First-principles data

DFT-PBEsol gives copper(II) metaphosphate (CuP2O6) [I4122] (remark: the magnetic order is undecided) a magnetic moment per atom of 0.00 μB/atom.
DFT (r2SCAN) predicts that Au4La3Ge4 [Immm] has a magnetic moment per atom of 0.00 μB/atom.
r2SCAN+rVV10 predicts that Na2Hg2S3 [I213] has a magnetic moment per atom of 0.00 μB/atom.
DFT (r2SCAN) gives TlNaF2 [Pbcm] a magnetic moment per atom of 0.00 μB/atom.
DFT (r2SCAN) gives HgTi [P4/nmm] a magnetic moment per atom of 0.00 μB/atom.
r2SCAN+rVV10 gives gold tribromide (AuBr3) [P21/c] a magnetic moment per atom of 0.00 μB/atom.
DFT (r2SCAN) predicts that NiV3S6 [C2/c] has a magnetic moment per atom of 0.30 μB/atom.
DFT-PBE predicts that AuUSi [P63/mmc] has a magnetic moment per atom of 0.00 μB/atom.
DFT (r2SCAN) gives V6SbTe [Pm-3] a magnetic moment per atom of 0.00 μB/atom.
r2SCAN+U gives CoNaRb2F6 [Fm-3m] a magnetic moment per atom of 0.00 μB/atom.
DFT-PBE gives BiRb3Br6 [P21/c] a magnetic moment per atom of 0.00 μB/atom.
DFT (r2SCAN) gives IrCu3H6 [P6322] a magnetic moment per atom of 0.00 μB/atom.
r2SCAN+U predicts that Fe4Cu3NdO12 [Im-3] (remark: 4f moments left out) has a magnetic moment per atom of 0.00 μB/atom.
r2SCAN+D4 gives SOCl2 [P-1] a magnetic moment per atom of 0.00 μB/atom.
DFT (r2SCAN) gives LaIr2Al2 [P4/nmm] a magnetic moment per atom of 0.00 μB/atom.
DFT (r2SCAN) gives ordered Ba0.5Sr0.5B2C2 [I422] a magnetic moment per atom of 0.00 μB/atom.
HSE06+D3 predicts that Cs2Hg3Ge2 [I213] has a magnetic moment per atom of 0.00 μB/atom.
DFT (r2SCAN) gives CoNiO2 [R-3m] a magnetic moment per atom of 0.25 μB/atom.
DFT-PBE gives LiBeP [P4/nmm] a magnetic moment per atom of 0.00 μB/atom.
DFT (r2SCAN) predicts that Co2PtZn2 [I4/mmm] has a magnetic moment per atom of 0.70 μB/atom.
DFT (r2SCAN) gives K2BaSnI6 [R3] a magnetic moment per atom of 0.00 μB/atom.
DFT-PBE predicts that SnRuEr [Pnma] (remark: 4f moments left out) has a magnetic moment per atom of 0.00 μB/atom.
DFT (r2SCAN) gives CaRhAs [Pnma] a magnetic moment per atom of 0.00 μB/atom.
r2SCAN+U predicts that NiBa4SbO8 [Cmmm] has a magnetic moment per atom of 0.00 μB/atom.